{"compound": "Pb₄SeTe₃", "space_group": "Pmmm, orthorhombic", "system": "point defect Ga_Pb (site 2 of 3), 1 out of 16", "method": "DFT (PBEsol)", "remark": "doubtful", "energy of substitution [eV]": 0.8}
{"compound": "YCo₂P₂", "space_group": "P3̄m1, trigonal", "system": "point defect Bi_P, 1 out of 12", "method": "DFT (r2SCAN)", "energy of substitution [eV]": 3.2}
{"compound": "B₇P₂As₃Sb₂", "space_group": "R3m, rhombohedral", "system": "point defect Ni_B (next to 1 As and 3 P), 1 out of 28", "method": "DFT (LDA)", "remark": "doubtful: it includes the strain energy of another functional's geometry", "energy of substitution [eV]": 1.1}
{"compound": "Cd₂GeAs₄", "space_group": "Pnma, orthorhombic", "system": "point defect In_Ge, 1 out of 4", "method": "hybrid DFT (HSE06)", "remark": "doubtful: it includes the strain energy of another functional's geometry", "energy of substitution [eV]": 0.4}